First-principles data

La15Al15HfSnO48 in R3, No. 146, element: O / HSE06, with a core hole and no reference / mean O 1s core-level binding energy from HSE06 core-hole calculations 527.82 eV
Sn3W2O9 in P63/m, No. 176, element: O / HSE06, with a core hole and no reference / mean O 1s core-level binding energy from HSE06 core-hole calculations 528.48 eV
Ba8Al16O31 in C2, No. 5, element: O / HSE06, with a core hole and no reference / mean O 1s core-level binding energy from HSE06 core-hole calculations 528.79 eV
delafossite LaCuO2 in R-3m, element: O / HSE06, with a core hole and no reference / mean O 1s core-level binding energy from HSE06 core-hole calculations 527.34 eV